Calculated properties

Within HSE06 (VASP, on relaxed structures, arrangements: 3, force limit: 0.015), the O jump along Si³⁺–(GeH2)_O–Si⁴⁺ at the SiO2/Si(111) interface (model A, across, no. 22, θ(Si–O–Si) = 141°, strain ε = +2.0%) is found to have a ΔE of the hop of -0.180 eV.

Within HSE06 hybrid DFT, Se migration along Si⁴⁺–O–Al (Al substituting for Si⁴⁺) in amorphous SiO2 under -2.1% strain in charge state -1 (model B, across site 1, Si–O–Si angle 114°) is found to have a ΔE of the hop of -0.640 eV.

Within r²SCAN (VASP, relaxed, arrangements: 3, force limit: 0.015), the Si diffusion step via Si(3+)–Ge–O, where Ge replaces another Si(3+), in amorphous SiO2 with one O vacancy (entry 6, Si–Si bond length 2.32 Å, Si–O–Si bond angle 155°) strained by -2.2% is found to have a ΔE of the hop of -0.900 eV.

Within HSE06 (CP2K, on a learned potential's structure, auxiliary basis: admm-tz2p), the Si⁰–Si²⁺–O pathway for silicon migration (entry 47, Si–Si distance of 2.36 Å and Si–O–Si angle of 147°) in model A of the interface between (001) silicon and SiO2 is found to have a ΔE of the hop of -1.59 eV.